Calculated properties

Compound; Case; Functional; Remark; Result
protonolysis reaction PtCl₂(CO)₂(g) + PH₃(g) → Pt(PH₂)Cl(CO)₂(g) + HCl(g); -; ωB97M-V on a saddle from the learned potential OrbMol-v2; "not checked against measurements; DFT didn't confirm this saddle"; "electronic energy of the transition state for step 1 of 2 on the singlet pathway relative to the separated reactants 15.8 kJ/mol; electronic energy of the transition state for step 2 of 2 on the singlet pathway relative to the separated reactants 67.3 kJ/mol"
the gas-phase oxidative addition Ru(cod)(CO)2 + HCl → RuH(cod)Cl(CO)2; cod: 1,5-cyclooctadiene; r2SCAN-D4 on a saddle from the learned potential OrbMol-v2; "not checked against measurements; DFT didn't confirm this saddle"; electronic energy of the transition state for step 2 of 2 on the singlet pathway relative to the separated reactants -22.7 kJ/mol
the gas-phase protolysis Rh(C2H4)2(acac) + HI → Rh(C2H4)2I + Hacac; Hacac: acetylacetone (enol), acac: acetylacetonate; PW6B95-D3(BJ) on a saddle from the learned potential OrbMol-v2; "not checked against measurements; DFT didn't confirm this saddle"; electronic energy of the singlet transition state relative to the separated reactants 10.7 kJ/mol
protonolysis reaction Pt(CH₃O)F₅(g) + CH₃OH(g) → Pt(CH₃O)₂F₄(g) + HF(g); -; PW6B95-D3(BJ) on a saddle from the learned potential OrbMol-v2; "not checked against measurements; DFT didn't confirm this saddle; a species has a lower, rearranged form; strong spin-orbit coupling is left out"; ZPE-uncorrected energy of TS 1 of 2 relative to separated reactants, triplet path -0.5 kJ/mol